bare β-Ga2O3(010), B atom (in B2H5; bonded to 3 H and B, and to O of the surface) of reacted B2H6 (split into B2H5 (on O) and H (on Ga)), coverage 0.73 per nm² / PBEsol ΔSCF on r²SCAN+rVV10 geometries (remark: not checked against measurements; the surface is metastable, as it has a lower form; other products may be lower) / chemical shift ΔE_b of the boron 1s binding energy relative to boron bonded to 4 hydrogen atoms and to boron in B2H6 vapour 0.45 eV